First-principles data

- dissociation of adsorbed CH3OH into adsorbed CH2OH and H on F-precovered Ru(0001) (11.8 F atoms per nm²), 1.02 nm² cell: RPBE//rev-vdW-DF2 (remark: the barrier may be too high, as the path starts above the reactants' lowest state) Ea from the adsorbed reactant 1.68 eV, ETS(covered) − ETS(clean), both relative to the gas phase 0.38 eV